Mg6GaGe2 (11-21) in No. 189
functional: r²SCAN
surface energy σ: 0.79 J m⁻²

CaTiPd2Bi2 (103) in No. 122
functional: r²SCAN
remark: perhaps lowered by a distortion
surface energy σ: 0.96 J m⁻²

tetragonal scheelite BiVO4 in I41/a, (114) surface
functional: r²SCAN+D4
remark: perhaps lowered by a distortion
surface energy σ: 0.65 J m⁻²

CdGaAlSiAs4 (210) in No. 7
functional: r²SCAN
surface energy σ: 0.62 J m⁻²

L21 Ni2ZrAl (110), no spin
functional: r²SCAN
surface energy σ: 1.76 J m⁻²

nickel chromate (011) in No. 63
functional: r²SCAN
surface energy σ: 0.61 J m⁻²

omega-phase zirconium (11-20)
functional: r²SCAN+D4
surface energy σ: 1.92 J m⁻²
experiment: Zr (α (hcp), P63/mmc): mean surface energy 1.9 J/m²

Na2Li2B2O5 in Cmcm, (110) surface
functional: r²SCAN
surface energy σ: 0.59 J m⁻²